Computed values

Q: What does PBE give for a 2D sheet of rhombohedral WS2 (1 layer)?
A: The CBM depth below vacuum is 3.75 eV.

Task: estimate the HSE06@PBE result for the (10-10) surface of InGa5P3As3 (P31m) (12.0 Å film).
Answer: computed band gap E_g 1.87 eV

Task: estimate the PBEsol result for a (100)-oriented MnP-type PdSi surface (11.1 Å film).
Answer: surface energy per unit area 1.81 J/m^2

Task: estimate the PET-OMat-S (machine-learned potential) result for La2ThIr3Cd3 (Amm2).
Answer: shear sound speed (polycrystalline) 1.633 km/s and Debye temperature derived from elastic moduli 191.7 K

Q: What does RPBE give for neutral interstitial N in fcc Pt (27-atom cell)?
A: The DOS within ~0.4 eV of E_F is 1.258 states/eV per atom.

Q: What does PBEsol give for a neutral Sn antisite on the Ge site in Sn2GeSi5 (R3m) (32-atom cell)?
A: The DOS within ~0.4 eV of E_F is 0.078 states/eV per atom.

Q: What does LDA give for the (100) surface of Pt2InAs (Pmn21) (7.4 Å film)?
A: The work function is 4.85 eV.

Q: What does revPBE give for a neutral Zr vacancy defect in a sheet of HfZrTiSe6 (36-atom cell)?
A: The computed widest DOS gap near the Fermi level E_F is 0.342 eV and the computed energy separation between the highest filled and lowest empty states is 0.000 eV.

Q: What does EAM (force field) give for TiCuAl4 (P4/nmm) (remark: doubtful: it relaxed to a cell whose proportions differ from the given one's by over 8%)?
A: The cell volume per atom is 19.0 Å³ per atom.

Q: What does LDA give for a (11-20)-oriented GaAl2As3 surface (P3m1) (6.0 Å film)?
A: The CBM depth below vacuum is 5.10 eV.

Q: What does PET-OMat-S (machine-learned potential) give for NiRu (P4/mmm)?
A: The cell volume per atom is 12.3 Å³ per atom.

Task: estimate the PBEsol result for N substituting for O (site 2 of 2) in BaZrO3 (Cmmm) (under +0.8% of biaxial strain in the (110) plane, 8.33% N).
Answer: total spin moment m_s of the cell 1 μ_B and highest spin moment of any atom 0.616 μ_B